compound, space group, system, functional, remark, result
CdPbSSe, P-6m2, -, DFT-r2SCAN, -, calculated lowest direct bandgap 0.976 eV
GaAl3P2Sb2, P-4m2, uniaxial strain ε = -1% along [001], DFT-r2SCAN, -, cell length a 4.133 angstrom; unit cell dimension c 11.44 angstrom; density ρ 3.876 g/cm3; mean distance to the closest neighbouring atom 2.490 angstrom; minimum first-shell coordination distance d_min of P 2.421 angstrom; largest P–ligand distance in the first coordination shell 2.429 angstrom
tin germanide SnGe5, P63mc, -, DFT-HSE06, doubtful: it includes the strain energy of another functional's geometry, heat of formation 0.1 eV atom⁻¹
ZrAu intermetallic, P4/nmm, -, DFT-r2SCAN, -, bulk modulus K 137 GPa